Simulation summary

We ran DFT (r2SCAN) on monoclinic Ga3SeS2 [Cm] (remark: doubtful: it includes the strain energy of another functional's geometry) and found that its energy of formation is -0.74 eV per atom.
We ran hybrid DFT (HSE06) on a (101) surface slab of Y-Ni-Cu compound YNi2Cu4 (thickness ≈ 8 Å, indices referred to the ordered cell, Au substituted for the outermost Cu) (remark: doubtful) and found that its work function is 4.79 eV.
We ran DFT (PBEsol) on a hexagonal Mn-Cu-In compound MnCu4In(10-10) slab [P6_3mc] (4.2-Å-thick slab) (remark: doubtful: the result may have an error that comes from the set-up or the analysis) and found that its largest spin moment on one atom is 3.945 μB.
When a Sb_Sn center in hexagonal tantalum tin selenide (TaSnSe2) [P-6m2] (1 out of 9) is calculated with DFT (r2SCAN), the density of states within about 0.4 eV of the Fermi level is 0.351 states/eV per atom.
When Zn5S3Se2 [Imm2] is calculated with DFT (PBEsol), the energy of formation is -0.76 eV per atom.
We ran r²SCAN+SOC on the (11-20) surface of TiAuAl [P-6m2] (4.3 Å film) and found that its work function is 4.65 eV.
When a neutral Si_Ru center (14-fold site) in tetragonal tungsten ruthenium silicide (WRu5Si4) [P4/mmm] (relative to the pure elements, supercell of 40 atoms) is calculated with DFT (r2SCAN), the defect formation energy is 4.09 eV.
When a neutral Vac_Ga center (site 2 of 3) in tetragonal La-Cu-Ga-Al compound La2Cu3Ga4Al [P-4m2] (30-site supercell) is calculated with r²SCAN+SOC, the density of states within about 0.4 eV of the Fermi level is 0.485 states/eV per atom.
We ran DFT (r2SCAN) on a Zr_Nb center in trigonal niobium sulfide (NbS) [P3m1] (1 out of 18) and found that its substitution energy is -1.40 eV.
When PtNiGe2 [P21/m] is calculated with MS-PBEl, the density of states within about 0.4 eV of the Fermi level is 0.344 states/eV per atom.
When orthorhombic magnesium cadmium zinc telluride (MgCdZnTe3) [Imm2] is calculated with DSH, the calculated widest gap near the Fermi level is 2.615 eV and the calculated gap between filled and empty levels is 2.615 eV.
When Cu4Au4In [Cm] is calculated with PET-MAD-S 1.6 (machine-learned potential), the volume is 15.5 Å³ per atom.
When a Br_Te center (2-fold site) in a sheet of GeTe (1 out of 16) is calculated with DFT (PBEsol) (remark: doubtful), the substitution energy is -0.31 eV.
When a tetragonal Rh-Ni compound RhNi(100) slab [I4_1/amd] (3.6-Å-thick slab) is calculated with HSEsol (remark: doubtful: it includes the strain energy of another functional's geometry), the surface energy is 1.72 J/m².
We ran hybrid DFT (HSE06) on cubic barium zinc phosphide (BaZn3P3) [Pm-3n] and found that its density of states within about 0.4 eV of the Fermi level is 0.151 states/eV per atom.
When triclinic cadmium palladium telluride (CdPd8Te6) [P1] (widely separated impurity pair) is calculated with DFT (r2SCAN), the shortest distance between the two Cd atoms is 4.827 Å.